optB88-vdW//r2SCAN+rVV10 gives the reaction [C4H7O2]* + Hf(NMe2)4 → NMe2* + [C4H7O2]Hf(NMe2)3* (Hf(NMe2)4 = tetrakis(dimethylamido)hafnium) at a full inhibitor layer of butanoic acid (bound by nPrCOOH + OH* → C4H7O2* + H2O; 5.0 per nm²) on amorphous HfO2 with 6.7 OH/nm² (cell footprint 1.19 nm²) (remark: not checked against measurements; from a constrained structure, not a true saddle; one patch of a glass that a learned potential made) a transition-state energy (relative to the separated reactants) of 2.33 eV and an activation barrier (from the adsorbed state) of 3.30 eV.
optB88-vdW//r2SCAN+rVV10 predicts that the reaction AlEt3 → C6H14Al* + H* (by C-H scission; AlEt3 = triethylaluminium) at a full inhibitor layer of butanethiol (bound by BuSH → C4H9S* + ½ H2; 6.1 per nm²) on clean copper (111) surface (cell footprint 1.48 nm²) (remark: not checked against measurements; a surface atom is drawn up, over an unknown barrier; from a constrained structure, not a true saddle) has a transition-state energy (relative to the separated reactants) of 2.28 eV, an activation barrier (from the adsorbed state) of 2.97 eV and a shift of the transition-state energy by the inhibitor (inhibited less uninhibited surface, each at its best site) of 2.45 eV.